Computed values

* monoclinic RuCoSi2 (P2_1): DFT (PBEsol) shortest Co–neighbor distance in the first coordination shell 2.303 Å, longest Co bond length in the first coordination shell 2.837 Å
* monoclinic cobalt aluminide (Cm): DFT (PBEsol) shortest Co–neighbor distance in the first coordination shell 2.405 Å, longest Co bond length in the first coordination shell 2.871 Å
* monoclinic PdPt2Co3O6 (C2/m): r2SCAN meta-GGA shortest Co–neighbor distance in the first coordination shell 1.894 Å, longest Co bond length in the first coordination shell 1.900 Å
* rhombohedral Co2CuAl2 (R-3m), -3.6% biaxial strain in the (0001) plane, other dimensions held: DFT (PBE) (remark: doubtful) shortest Co–neighbor distance in the first coordination shell 2.426 Å
* monoclinic CoPtNi2Si4 (Pm): DFT (PBE) shortest Co–neighbor distance in the first coordination shell 2.274 Å, longest Co bond length in the first coordination shell 2.828 Å
* CoCu2Al3 (Fmm2): DFT (PBEsol) (remark: doubtful) shortest Co–neighbor distance in the first coordination shell 2.503 Å
* monoclinic RuCo5 (C2/m): DFT (PBEsol) shortest Co–neighbor distance in the first coordination shell 2.415 Å, longest Co bond length in the first coordination shell 2.529 Å
* monoclinic Co2Ag3Cu (P2/m): DFT (PBEsol) shortest Co–neighbor distance in the first coordination shell 2.422 Å, longest Co bond length in the first coordination shell 2.822 Å